{"compound": "antipolar o-HfO2 (Pbca)", "system": "+2% biaxial strain relative to the polar phase's (101) plane, lowest-energy orientation for this phase", "method": "r2SCAN+rVV10", "effective coordination number of Hf": 6.8, "mean bond length of Hf [Å]": 2.149, "effective coordination number of O": 3.5, "mean bond length of O [Å]": 2.148}